Relaxed structures from a DFT study of Hf on Si's site at the 90° Shockley partial in Si (Fd-3m)

They can include metastable forms and reference structures, such as a clean host or a free molecule. Learned potentials proposed many of the starting structures, and made any amorphous part.

The defect in the dipole's cell (HfSi575, charge +1), relaxed in r2SCAN:
576
Lattice="18.8602 -18.9094 0.0129 21.0645 18.9094 -0.0214 0 0 15.3992" pbc="T T T"
Si 19.639 -16.151 0.031
Si 21.829 -15.354 0.027
Si 15.065 -12.993 0.024
Si 21.731 -12.998 0.016
Si 17.289 -12.203 0.023
Si 23.916 -12.177 0.011
Si 10.551 -9.864 0.024
Si 17.259 -9.836 0.015
Si 23.88 -9.84 0.003
Si 19.485 -9.053 0.01
Si 19.517 -6.69 0.007
Si 8.26 -5.885 0.014
Si 15.069 -5.894 0.005
Si 21.744 -5.903 -0.001
Si 34.791 -3.608 0.017
Si 8.186 -3.511 0.004
Si 15.168 -3.528 0.002
Si 21.853 -3.541 -0.003
Si 30.424 -2.997 0.011
Si 3.68 -2.759 0.029
Si 17.441 -2.755 -0.002
Si 17.743 -0.405 0.006
Si 36.65 -0.427 0.023
Si 1.089 0.397 0.05
Si 20.265 2.748 -0.003
Si 33.996 2.718 0.034
Si 7.342 2.789 0.004
Si 13.748 2.894 0.012
Si 29.344 3.433 0.024
Si 22.516 3.541 -0.005
Si 36.218 3.549 0.017
Si 15.957 3.605 0
Si 29.366 5.829 0.018
Si 16.018 5.941 0.002
Si 22.622 5.901 -0.003
Si 31.613 6.643 0.014
Si 18.228 6.712 -0.003
Si 24.867 6.674 0.001
Si 24.896 9.043 0.002
Si 18.248 9.06 0.003
Si 13.846 9.828 0.019
Si 20.457 9.849 -0.002
Si 27.13 9.827 0.014
Si 13.817 12.164 0.038
Si 20.421 12.206 0.003
Si 27.104 12.203 0.005
Si 16.007 12.958 -0.003
Si 22.632 12.993 0.001
Si 22.534 15.353 0.006
Si 18.097 16.128 0.011
Si 3.353 -0.4 0.094
Si 7.633 0.426 0.078
Si 34.407 0.365 0.058
Si 13.351 0.612 0.259
Hf 31.655 -0.782 0.47
Si 11.138 0.616 1.255
Si 11.72 -3.425 1.808
Si 27.728 -0.453 1.844
Si 23.334 0.384 1.844
Si 10.58 2.866 1.759
Si 18.423 -12.984 1.946
Si 25.027 -12.958 1.922
Si 20.631 -12.198 1.939
Si 13.894 -9.857 1.935
Si 20.594 -9.841 1.933
Si 27.19 -9.814 1.899
Si 16.133 -9.059 1.942
Si 29.412 -9.082 1.915
Si 9.432 -9.041 1.948
Si 22.802 -9.045 1.93
Si 29.402 -6.757 1.915
Si 16.166 -6.682 1.94
Si 22.829 -6.693 1.925
Si 9.436 -6.637 1.934
Si 18.413 -5.905 1.932
Si 25.044 -5.916 1.912
Si 11.687 -5.823 1.872
Si 25.135 -3.562 1.913
Si 18.519 -3.541 1.933
Si 20.77 -2.751 1.919
Si 27.351 -2.794 1.935
Si 14.056 -2.701 1.906
Si 21.057 -0.399 1.9
Si 37.711 0.412 1.94
Si 23.632 2.735 1.904
Si 4.078 2.761 1.942
Si 16.97 2.756 1.929
Si 19.196 3.546 1.924
Si 25.929 3.479 1.897
Si 6.232 3.608 1.908
Si 12.715 3.729 1.916
Si 32.731 5.799 1.938
Si 19.3 5.903 1.922
Si 25.996 5.859 1.912
Si 12.736 6.037 1.923
Si 14.951 6.739 1.926
Si 21.525 6.696 1.921
Si 8.347 6.77 1.859
Si 28.269 9.027 1.937
Si 14.952 9.068 1.936
Si 21.558 9.057 1.925
Si 23.783 9.844 1.924
Si 17.151 9.853 1.925
Si 17.112 12.199 1.929
Si 23.756 12.21 1.928
Si 19.308 12.99 1.929
Si 25.98 13.007 1.93
Si 19.208 15.342 1.936
Si 21.397 16.145 1.929
Si 21.082 18.505 1.939
Si 16.323 -16.137 1.958
Si 18.527 -15.342 1.956
Si 13.902 -12.249 1.95
Si 31.588 -5.939 1.978
Si 31.526 -3.586 2.019
Si 4.834 -3.536 1.957
Si 33.741 -2.806 1.953
Si 7.058 -2.708 1.961
Si 14.531 -0.373 2.005
Si 4.483 0.414 2.013
Si 16.748 0.401 1.953
Si 30.424 2.583 1.975
Si 32.742 3.381 1.957
Si 28.255 6.627 1.955
Si 33.525 -0.454 2.144
Si 6.794 -0.341 2.113
Si 29.988 0.22 2.287
Si 11.234 -0.342 3.462
Si 26.564 0.342 3.72
Si 9.472 3.682 3.694
Si 26.09 -9.07 3.831
Si 26.092 -6.742 3.837
Si 12.792 -6.631 3.827
Si 28.308 -6.038 3.84
Si 21.744 -5.902 3.847
Si 28.331 -3.732 3.843
Si 21.848 -3.546 3.841
Si 24.074 -2.76 3.832
Si 10.658 -2.649 3.755
Si 24.329 -0.408 3.794
Si 20.278 2.749 3.843
Si 27.009 2.675 3.848
Si 13.688 2.782 3.821
Si 22.53 3.537 3.828
Si 15.904 3.553 3.848
Si 15.995 5.906 3.849
Si 22.633 5.902 3.838
Si 9.452 6.007 3.76
Si 18.209 6.69 3.845
Si 24.88 6.679 3.832
Si 11.645 6.774 3.844
Si 18.237 9.043 3.846
Si 11.638 9.095 3.847
Si 24.913 9.056 3.842
Si 20.447 9.838 3.849
Si 27.147 12.252 3.849
Si 19.648 -16.143 3.883
Si 21.836 -15.342 3.878
Si 15.083 -12.984 3.872
Si 21.735 -12.99 3.865
Si 17.303 -12.197 3.871
Si 23.929 -12.194 3.856
Si 10.548 -9.871 3.867
Si 23.89 -9.85 3.85
Si 17.267 -9.835 3.862
Si 19.491 -9.053 3.858
Si 12.776 -9.03 3.851
Si 19.521 -6.694 3.853
Si 15.053 -5.869 3.863
Si 8.322 -5.804 3.867
Si 34.802 -3.599 3.892
Si 15.127 -3.492 3.866
Si 8.31 -3.389 3.859
Si 3.657 -2.765 3.873
Si 17.42 -2.743 3.858
Si 3.335 -0.404 3.882
Si 17.726 -0.393 3.911
Si 36.747 -0.397 3.908
Si 1.102 0.407 3.869
Si 13.432 0.425 3.897
Si 19.998 0.396 3.856
Si 34.027 2.759 3.878
Si 7.298 2.892 3.859
Si 29.352 3.382 3.929
Si 36.245 3.566 3.862
Si 29.368 5.796 3.896
Si 31.61 6.634 3.862
Si 13.851 9.838 3.856
Si 27.151 9.859 3.852
Si 13.828 12.171 3.872
Si 20.414 12.195 3.853
Si 16.018 12.966 3.862
Si 22.622 12.986 3.851
Si 22.519 15.344 3.854
Si 18.11 16.145 3.865
Si 30.457 -2.843 4.007
Si 34.546 0.443 3.973
Si 7.703 0.602 4.129
Si 29.911 -0.597 4.54
Si 9.908 0.605 5.126
Si 27.698 -0.608 5.515
Si 10.449 2.85 5.627
Si 11.709 -3.434 5.739
Si 27.3 -2.891 5.748
Si 23.311 0.399 5.737
Si 25.886 3.516 5.749
Si 12.662 3.583 5.748
Si 8.359 6.747 5.71
Si 16.322 -16.14 5.819
Si 18.527 -15.345 5.812
Si 18.422 -12.987 5.8
Si 25.024 -12.945 5.795
Si 13.945 -12.198 5.795
Si 20.63 -12.202 5.793
Si 13.916 -9.824 5.776
Si 20.589 -9.846 5.785
Si 27.195 -9.828 5.751
Si 22.797 -9.057 5.775
Si 29.401 -9.064 5.783
Si 9.429 -9.048 5.791
Si 16.15 -9.043 5.785
Si 16.179 -6.676 5.778
Si 22.816 -6.71 5.773
Si 29.399 -6.742 5.786
Si 9.433 -6.646 5.788
Si 31.604 -5.995 5.822
Si 18.422 -5.903 5.776
Si 25.027 -5.942 5.762
Si 11.679 -5.831 5.765
Si 25.091 -3.606 5.761
Si 4.817 -3.55 5.788
Si 18.53 -3.544 5.772
Si 33.708 -2.79 5.805
Si 7.028 -2.708 5.776
Si 14.016 -2.695 5.814
Si 20.779 -2.75 5.766
Si 21.07 -0.4 5.77
Si 33.458 -0.425 5.82
Si 4.317 0.407 5.838
Si 16.591 0.405 5.835
Si 37.805 0.421 5.817
Si 16.959 2.748 5.773
Si 23.609 2.749 5.76
Si 4.08 2.773 5.792
Si 19.192 3.539 5.764
Si 32.866 3.525 5.816
Si 6.239 3.629 5.803
Si 12.705 5.929 5.753
Si 19.298 5.9 5.768
Si 25.978 5.885 5.764
Si 32.787 5.895 5.789
Si 14.916 6.702 5.77
Si 21.526 6.687 5.763
Si 28.235 6.652 5.788
Si 14.934 9.046 5.778
Si 21.557 9.049 5.77
Si 28.261 9.042 5.778
Si 17.144 9.821 5.771
Si 23.783 9.832 5.768
Si 17.12 12.165 5.775
Si 23.751 12.198 5.772
Si 19.31 12.984 5.78
Si 25.972 12.996 5.771
Si 19.217 15.34 5.787
Si 21.409 16.144 5.786
Si 21.171 18.515 5.807
Si 31.577 -3.672 5.871
Si 6.526 -0.374 5.89
Si 14.268 -0.335 5.941
Si 30.647 2.678 5.866
Si 31.258 0.376 6.168
Si 9.812 -0.375 7.312
Si 26.743 0.335 7.504
Si 10.408 -2.682 7.598
Si 24.434 -0.408 7.617
Si 27.022 2.693 7.646
Si 9.467 3.672 7.586
Si 9.443 5.995 7.636
Si 19.652 -16.146 7.74
Si 21.84 -15.345 7.731
Si 15.073 -12.989 7.726
Si 21.742 -12.987 7.719
Si 17.295 -12.198 7.725
Si 23.927 -12.161 7.712
Si 10.548 -9.859 7.721
Si 17.262 -9.832 7.715
Si 23.899 -9.818 7.703
Si 12.783 -9.049 7.702
Si 19.487 -9.05 7.71
Si 26.107 -9.039 7.676
Si 12.812 -6.664 7.677
Si 19.516 -6.689 7.706
Si 26.126 -6.699 7.686
Si 8.259 -5.883 7.712
Si 15.067 -5.894 7.704
Si 21.743 -5.901 7.698
Si 28.339 -5.933 7.705
Si 28.382 -3.587 7.709
Si 34.81 -3.632 7.701
Si 8.185 -3.51 7.703
Si 15.166 -3.528 7.7
Si 21.849 -3.541 7.695
Si 3.682 -2.76 7.733
Si 17.438 -2.754 7.696
Si 24.083 -2.753 7.681
Si 17.742 -0.404 7.702
Si 36.737 -0.408 7.719
Si 19.982 0.399 7.677
Si 34.525 0.374 7.716
Si 20.264 2.749 7.692
Si 34.021 2.712 7.744
Si 7.341 2.788 7.704
Si 13.748 2.892 7.709
Si 29.332 3.435 7.714
Si 22.514 3.541 7.685
Si 15.958 3.603 7.694
Si 36.232 3.555 7.728
Si 29.361 5.832 7.707
Si 16.019 5.939 7.692
Si 22.62 5.901 7.692
Si 11.648 6.736 7.673
Si 18.229 6.711 7.694
Si 24.865 6.674 7.691
Si 31.607 6.65 7.707
Si 24.894 9.043 7.697
Si 11.644 9.058 7.677
Si 18.249 9.059 7.7
Si 13.851 9.821 7.709
Si 20.459 9.846 7.697
Si 27.127 9.831 7.702
Si 13.827 12.154 7.734
Si 20.425 12.202 7.704
Si 27.102 12.206 7.699
Si 16.021 12.941 7.694
Si 22.635 12.99 7.703
Si 22.536 15.349 7.71
Si 18.108 16.134 7.71
Si 30.597 -2.854 7.834
Si 3.372 -0.399 7.813
Si 1.122 0.404 7.787
Si 7.629 0.426 7.78
Si 13.352 0.611 7.957
Si 31.143 -0.61 8.346
Si 11.139 0.613 8.953
Si 33.315 -0.609 9.449
Si 11.72 -3.422 9.507
Si 27.575 -0.428 9.537
Si 23.308 0.391 9.545
Si 10.581 2.863 9.457
Si 18.422 -12.987 9.647
Si 25.025 -12.962 9.622
Si 13.894 -12.252 9.647
Si 20.63 -12.198 9.64
Si 13.891 -9.859 9.634
Si 20.595 -9.841 9.632
Si 27.185 -9.825 9.597
Si 16.13 -9.061 9.641
Si 29.404 -9.104 9.612
Si 9.43 -9.035 9.644
Si 22.803 -9.044 9.628
Si 29.396 -6.786 9.612
Si 16.163 -6.684 9.639
Si 22.829 -6.692 9.622
Si 9.435 -6.632 9.633
Si 18.408 -5.906 9.631
Si 25.043 -5.912 9.61
Si 11.686 -5.82 9.571
Si 25.132 -3.559 9.609
Si 18.512 -3.541 9.631
Si 33.741 -2.9 9.644
Si 20.76 -2.751 9.614
Si 27.348 -2.788 9.631
Si 14.057 -2.699 9.605
Si 21.041 -0.398 9.6
Si 23.618 2.741 9.601
Si 4.081 2.759 9.646
Si 16.971 2.758 9.627
Si 32.725 3.388 9.645
Si 19.198 3.546 9.622
Si 25.909 3.493 9.592
Si 6.232 3.605 9.61
Si 12.716 3.725 9.614
Si 32.718 5.805 9.63
Si 19.3 5.903 9.622
Si 25.987 5.871 9.608
Si 12.738 6.032 9.62
Si 14.956 6.726 9.619
Si 21.526 6.694 9.62
Si 28.242 6.652 9.634
Si 8.344 6.762 9.557
Si 14.96 9.05 9.623
Si 28.263 9.044 9.626
Si 21.557 9.055 9.625
Si 17.154 9.846 9.626
Si 23.783 9.841 9.624
Si 17.117 12.192 9.632
Si 23.757 12.207 9.63
Si 19.311 12.987 9.63
Si 25.981 13.004 9.63
Si 19.205 15.339 9.636
Si 21.395 16.141 9.634
Si 16.326 -16.145 9.665
Si 18.528 -15.345 9.661
Si 31.591 -6.027 9.694
Si 4.834 -3.539 9.659
Si 7.059 -2.709 9.663
Si 14.534 -0.371 9.704
Si 4.491 0.413 9.729
Si 16.753 0.403 9.652
Si 37.703 0.402 9.674
Si 30.371 2.65 9.7
Si 21.079 18.501 9.662
Si 31.57 -3.705 9.761
Si 6.799 -0.343 9.82
Si 29.764 0.343 9.942
Si 11.237 -0.342 11.162
Si 26.503 0.369 11.446
Si 9.473 3.676 11.393
Si 23.885 -9.855 11.549
Si 26.085 -9.077 11.528
Si 12.775 -9.026 11.55
Si 26.084 -6.749 11.533
Si 12.792 -6.628 11.526
Si 28.3 -6.05 11.53
Si 21.736 -5.907 11.543
Si 28.323 -3.743 11.532
Si 21.835 -3.549 11.535
Si 24.056 -2.759 11.522
Si 10.66 -2.648 11.456
Si 24.286 -0.402 11.503
Si 36.542 -0.42 11.544
Si 34.218 0.337 11.481
Si 20.276 2.749 11.545
Si 13.689 2.783 11.522
Si 22.528 3.538 11.533
Si 15.906 3.553 11.549
Si 22.632 5.903 11.541
Si 9.451 6 11.458
Si 18.211 6.689 11.547
Si 24.879 6.681 11.537
Si 11.644 6.762 11.542
Si 18.237 9.042 11.55
Si 11.637 9.08 11.543
Si 24.912 9.058 11.544
Si 19.645 -16.148 11.586
Si 21.834 -15.346 11.579
Si 15.06 -13.01 11.568
Si 21.731 -12.994 11.566
Si 17.284 -12.215 11.568
Si 23.925 -12.199 11.556
Si 10.547 -9.863 11.565
Si 17.258 -9.848 11.561
Si 19.482 -9.062 11.555
Si 19.514 -6.7 11.55
Si 15.053 -5.867 11.562
Si 8.323 -5.805 11.569
Si 34.798 -3.611 11.599
Si 15.127 -3.49 11.567
Si 8.312 -3.391 11.56
Si 3.655 -2.77 11.575
Si 17.42 -2.741 11.56
Si 3.328 -0.41 11.592
Si 17.727 -0.391 11.615
Si 1.09 0.4 11.586
Si 13.435 0.425 11.597
Si 19.999 0.397 11.564
Si 26.973 2.703 11.552
Si 33.976 2.71 11.552
Si 7.299 2.887 11.56
Si 29.291 3.481 11.61
Si 36.206 3.531 11.553
Si 15.996 5.906 11.551
Si 29.342 5.862 11.584
Si 31.605 6.644 11.558
Si 13.862 9.784 11.553
Si 20.447 9.836 11.551
Si 27.151 9.859 11.553
Si 13.847 12.098 11.568
Si 20.412 12.194 11.555
Si 27.148 12.251 11.55
Si 16.013 12.952 11.567
Si 22.621 12.982 11.553
Si 22.517 15.34 11.556
Si 18.094 16.143 11.561
Si 30.465 -2.89 11.691
Si 7.711 0.599 11.831
Si 29.869 -0.636 12.106
Si 9.913 0.605 12.827
Si 27.689 -0.631 13.179
Si 10.451 2.85 13.328
Si 27.186 -9.842 13.448
Si 25.059 -3.617 13.447
Si 11.71 -3.434 13.44
Si 27.261 -2.911 13.419
Si 12.663 3.583 13.45
Si 8.355 6.737 13.407
Si 16.291 -16.156 13.506
Si 18.504 -15.361 13.506
Si 18.406 -13 13.497
Si 25.02 -12.951 13.494
Si 13.94 -12.198 13.49
Si 20.617 -12.213 13.491
Si 20.58 -9.856 13.483
Si 13.915 -9.823 13.474
Si 22.787 -9.067 13.473
Si 29.393 -9.084 13.477
Si 9.43 -9.048 13.494
Si 16.149 -9.045 13.483
Si 29.382 -6.766 13.476
Si 16.179 -6.677 13.477
Si 22.804 -6.72 13.469
Si 9.435 -6.647 13.49
Si 31.603 -6.07 13.49
Si 25.012 -5.955 13.456
Si 18.423 -5.904 13.476
Si 11.681 -5.831 13.465
Si 31.558 -3.768 13.549
Si 4.818 -3.554 13.489
Si 18.531 -3.544 13.472
Si 20.78 -2.751 13.468
Si 33.663 -2.808 13.511
Si 7.029 -2.711 13.477
Si 14.018 -2.694 13.515
Si 21.073 -0.4 13.482
Si 33.304 -0.436 13.518
Si 4.322 0.405 13.535
Si 16.591 0.407 13.539
Si 23.315 0.4 13.463
Si 37.656 0.389 13.47
Si 16.958 2.75 13.477
Si 4.079 2.768 13.491
Si 23.606 2.751 13.469
Si 30.594 2.792 13.496
Si 19.193 3.539 13.468
Si 25.879 3.523 13.469
Si 32.851 3.528 13.493
Si 6.238 3.624 13.502
Si 12.706 5.928 13.456
Si 19.298 5.899 13.471
Si 25.977 5.89 13.472
Si 32.784 5.898 13.484
Si 14.918 6.696 13.478
Si 21.527 6.686 13.467
Si 28.231 6.666 13.504
Si 14.936 9.036 13.491
Si 21.557 9.049 13.472
Si 28.259 9.05 13.486
Si 17.142 9.822 13.476
Si 23.783 9.831 13.472
Si 17.113 12.168 13.482
Si 23.752 12.197 13.473
Si 19.302 12.987 13.479
Si 25.974 12.991 13.474
Si 19.208 15.345 13.482
Si 21.399 16.145 13.483
Si 21.077 18.506 13.485
Si 6.53 -0.376 13.59
Si 14.268 -0.333 13.643
Si 31.022 0.498 13.726
Si 9.816 -0.375 15.012
Si 26.821 0.313 15.222
Si 10.409 -2.682 15.298
Si 24.483 -0.414 15.325
Si 27.041 2.68 15.347
Si 9.468 3.674 15.286
Si 9.442 5.997 15.337
Si 26.085 -9.073 15.374
Si 12.785 -9.05 15.402
Si 12.814 -6.665 15.377
Si 26.084 -6.745 15.382
Si 28.288 -6.004 15.396
Si 28.252 -3.687 15.389
Si 24.088 -2.754 15.383
Si 19.983 0.397 15.385
Si 11.647 6.74 15.375
Si 11.641 9.063 15.379
